GGA-PBE predicts that ZrNi<sub>6</sub>Ge<sub>3</sub>Si<sub>3</sub> (P-6m2) has a density of states within about 0.4 eV of the Fermi level of 0.581 states/eV per atom.